Simulation summary

Calculations on the reaction Si-H* + Hacac → Si-acac* + H2 (Hacac = acetylacetone (enol)) on 2×1-reconstructed Si(100) with both atoms of each dimer terminated by one H apiece (surface cell area 1.18 nm²) with r²SCAN+rVV10 yield a final-state (FS) bond length of the new O–Si bond of 1.80 Å. With r²SCAN+rVV10, we obtain for the reaction C3H9OSi* + H* → C3H10OSi at a full inhibitor layer of (dimethylamino)trimethylsilane (bound by SiMe3(NMe2) + H* → SiC3H9* + C2H7N; 2.8 per nm²) on amorphous SiO2 with 4.1 OH/nm² (surface cell area 1.45 nm²) (remark: one patch of a glass that a learned potential made; the slab has a lower form) a final-state (FS) bond length of the new O–Si bond of 1.64 Å.